DFT results

We ran DD-PBE0 on HSE06 geometries on a nearest-neighbor Ni_i–In_Si pair in diamond cubic elemental silicon (charge 0, spin 1/2, about Cs symmetry, nucleus: Si with 3 Si at 2.33 to 2.35 Å, 1 Ni at 2.35 Å and 1 In at 2.68 Å, 2.35 Å from the atom with the most spin, mean of 2 alike) (remark: the isotropic part lacks core polarization) and found that its isotropic ²⁹Si hyperfine coupling a is -8.06 MHz and its axial ²⁹Si hyperfine coupling b (A∥ = a + 2b) is -12.9 MHz.

We ran r2SCAN on HSE06 geometries on P on Si's site next to a vacancy of Si in 3C-SiC (F-43m) (3C polytype, charge -1, spin 1, about Cs symmetry, nucleus: Si with 4 C at 1.82 to 1.91 Å, 1.82 Å from the atom with the most spin, mean of 2 alike) (remark: the isotropic part lacks core polarization) and found that its isotropic ²⁹Si hyperfine coupling a is 12.8 MHz and its axial ²⁹Si hyperfine coupling b (A∥ = a + 2b) is 0.11 MHz.

We ran DD-PBE0 on HSE06 geometries on a nearest-neighbor Ti_Si–Si_N pair in β-trisilicon tetranitride (charge +3, spin 1, on the N site with 3 Si at a mean 1.74 Å, about Cs symmetry, nucleus: Si with 4 N at 1.72 to 1.78 Å, 3.99 Å from the atom with the most spin, mean of 2 alike) (remark: the isotropic part lacks core polarization) and found that its isotropic ²⁹Si hyperfine coupling a is -4.97 MHz and its axial ²⁹Si hyperfine coupling b (A∥ = a + 2b) is -0.48 MHz.

When a Co_Hf center in hafnium(IV) silicate (I41/amd, #141) (charge 0, spin 5/2, about Cs symmetry, nucleus: Si with 4 O at 1.58 to 1.66 Å, 3.3 Å from the atom with the most spin) is calculated with PBEsol on HSE06 geometries (remark: the isotropic part lacks core polarization), the isotropic ²⁹Si hyperfine coupling a is 3.70 MHz and the axial ²⁹Si hyperfine coupling b (A∥ = a + 2b) is -0.28 MHz.

When a Cr_Si center in zincblende Si0.5Ge0.5 (an ordered alloy, charge -1, spin 3/2, about C3v symmetry, nucleus: Si with 4 Ge at 2.37 to 2.40 Å, 4.07 Å from the atom with the most spin, mean of 3 alike) is calculated with DD-PBE0 on HSE06 geometries (remark: may be spin-contaminated; the isotropic part lacks core polarization), the isotropic ²⁹Si hyperfine coupling a is -14.5 MHz and the axial ²⁹Si hyperfine coupling b (A∥ = a + 2b) is -0.87 MHz.

We ran DD-PBE0 on HSE06 geometries on Ir on Si's site in alpha-quartz SiO2 (P3221) (charge -2, spin 1/2, about C1 symmetry, nucleus: Si with 4 O at 1.58 to 1.64 Å, 3.04 Å from the atom with the most spin) (remark: the isotropic part lacks core polarization) and found that its isotropic ²⁹Si hyperfine coupling a is 3.75 MHz and its axial ²⁹Si hyperfine coupling b (A∥ = a + 2b) is -0.85 MHz.